WTi₂B₆ (space group R-3m); r2SCAN (remark: without LO-TO splitting); top zone-centre optical mode 877 cm-1
Ca2Rh3Co (space group R-3m); r2SCAN; ΔEf -0.3 eV per atom
CuZrSc₄ (space group P4/mmm); r2SCAN; resistivity ρ at 300 K 94 μΩ cm
Ti₂Nb₂CN₂ (space group Imm2); SevenNet-0 (machine-learned potential); ΔEf -1.1 eV per atom
AlPdZrMg (space group F-43m); PET-OMat-S (machine-learned potential); average volume per atom 18 Å³/atom
Ge₄As₇N (space group R3); PBEsol (remark: without LO-TO splitting); top zone-centre optical mode 481 cm-1
YAcNa₂Se₄ (space group P2/m); PBEsol; harmonic mean of the directional hole effective masses 0.512 mₑ; modulus of rigidity (Hill average) 22.19 GPa; Hill Young's modulus EH 55.40 GPa; Poisson's ratio (Voigt–Reuss–Hill average) 0.248; polycrystalline longitudinal sound velocity 3.589 km/s
Zn₆ZrSc (space group P-6m2); r2SCAN; average volume per atom 16 Å³/atom
Cd₂Cs₄Se₃S (space group Cm); PBEsol; average volume per atom 36 Å³/atom
arsenopyrite-type FeAsTe, -3% uniaxial strain along [010]; N12; E_strained − E_unstrained 15.65 meV/atom; σ (uniaxial, tension positive) -9.883 GPa
Ti6In2ON (space group Fm-3m); PBEsol; electronic DOS in a window of about ±0.4 eV centered on the Fermi energy 1.198 states/eV per atom; spin polarization ratio near the Fermi energy 3.61 %; max. atomic spin moment ms 0.128 μ_B; mixing energy relative to Ti₃InN and Ti₃InO in the Pm-3m structure 3.234 meV/atom
CuNiCoTa (space group Pmmm); HSE06 (remark: doubtful: a missing or small moment may come from starting with too little spin, or none; without LO-TO splitting); top zone-centre optical mode 246 cm-1
hexagonal β-CuCNS, +1.8% shear strain between [0001] and [1-100]; PBEsol; lowest optical phonon frequency at Γ (imaginary shown as negative) 29.55 cm-1; one-third of the trace of the high-frequency dielectric tensor 5.039; directionally averaged long-wavelength refractive index 2.245
PdMo₂Nb₃ (space group P4/mmm); BLYP (remark: doubtful: it includes the strain energy of another functional's geometry); ΔEf -0.1 eV per atom
PbGeSeTe (space group R3m); PBEsol; lowest optical phonon frequency at Γ (imaginary shown as negative) 58.17 cm-1
Mg₂Si₂PSbAs₂ (space group C2), +3% biaxial strain in the (001) plane; r2SCAN; cell parameter a 12.56 angstrom; cell parameter along the b axis 6.155 angstrom; cell parameter along the c axis 5.888 angstrom; density ρ 3.364 g/cm^3; average nearest-neighbor distance 2.425 angstrom; shortest P–X distance (X in the first shell) 2.296 angstrom